r2SCAN-D4/SMD//B3LYP-D4 run on cleavage of the Ge-N bond by aqueous F⁻ in the Ge(OH)₃-NH₂ cluster model of an oxidized Ge nitride surface, associative attack at 1 molar etchant, with 3 more water molecules included explicitly (remark: this method missed its lab check) finished: Gibbs free energy of the third intermediate (adduct) relative to the separated reactants at 25 °C = 7.4 kJ mol⁻¹, relative Gibbs energy of TS4 (Ge-N bond breaking, 25 °C, separated reactants set to zero) = 23.8 kJ mol⁻¹, relative Gibbs energy of the post-reaction complex (25 °C, separated reactants as zero) = -21.0 kJ mol⁻¹
r2SCAN+rVV10//rev-vdW-DF2 run on the reaction CHOH* → CH* + OH* on Rh(111) (remark: not checked against measurements; the slab's lower magnetic state isn't used) finished: ΔE_rxn (species adsorbed separately) = -0.86 eV
PBE0-D3(BJ) on a saddle from the learned potential OrbMol-v2 run on oxidative addition Ru(C₆H₆)(g) + SiH₄(g) → RuH(C₆H₆)(SiH₃)(g) (remark: not checked against measurements; DFT didn't confirm this saddle) finished: electronic energy change from the separated reactants to the transition structure on the singlet potential energy surface = 28.8 kJ mol⁻¹
ωB97X-D3(BJ) run on gaseous CHClBr⁺, singlet, cation of: bromochloromethyl radical finished: d(C–H) = 1.090 Å, d(C–Cl) = 1.617 Å, d(C–Br) = 1.773 Å, angle subtended at C by Br and Cl = 124 deg, angle subtended at C by Br and H = 118 deg, angle subtended at C by Cl and H = 118 deg